r²SCAN gives a neutral Cr vacancy in Ta3CrAl2C2 in P3m1 (32-atom cell, from the pure elements) a ΔE$_{f}$ of 1.68 eV.
PBEsol predicts that the point defect $\mathrm{V_{Ta}}^{0}$ in Ta-Fe-Sn compound Ta$_{2}$Fe$_{3}$Sn in P6$_{3}$/mmc (36-atom cell, μ$_{i}$ = μ$_{i}$(pure element)) has a ΔE$_{f}$ of 2.55 eV.
MACE-MPA-0+D3(BJ) (machine-learned potential) predicts that the point defect $\mathrm{O_{i}}^{0}$ in Hf$_{2}$Se$_{3}$Te in P2/m (24-atom cell, μ$_{i}$ = μ$_{i}$(pure element)) has a ΔE$_{f}$ of -2.52 eV.
r2SCAN+SOC gives the point defect $\mathrm{V_{Pt}}^{0}$ (next to 7 Ag and 5 Pt) in Pt-Ag compound Pt$_{5}$Ag$_{6}$ in Cm (in the silver-rich limit, using a cell of 33 atoms) (remark: doubtful: it includes the strain energy of another functional's geometry) a ΔE$_{f}$ of 1.34 eV.
r²SCAN predicts that the point defect $\mathrm{Sr_{Ra}}^{0}$ in radium strontium sulfide (RaSr$_{2}$S$_{3}$) in P$\bar{3}$m1 (24-atom cell, μ$_{i}$ = μ$_{i}$(pure element)) has a ΔE$_{f}$ of -0.31 eV.
r²SCAN gives the point defect $\mathrm{V_{Cu}}^{0}$ (site 1 of 5) in Ni-Cu compound NiCu$_{5}$ in Amm2 (in the nickel-rich limit, using a cell of 36 atoms) a ΔE$_{f}$ of 1.36 eV.
r²SCAN gives the point defect $\mathrm{Se_{i}}^{0}$ in CsF$_{6}$KSe in P312 (27-atom cell, μ$_{i}$ = μ$_{i}$(pure element)) a ΔE$_{f}$ of 2.62 eV.
SevenNet-l3i5 (machine-learned potential) predicts that the point defect $\mathrm{V_{Mg}}^{0}$ in Ca-Mg-Y compound Ca$_{2}$Mg$_{6}$Y in P6/mmm (27-atom cell, μ$_{i}$ = μ$_{i}$(pure element)) has a ΔE$_{f}$ of 0.77 eV.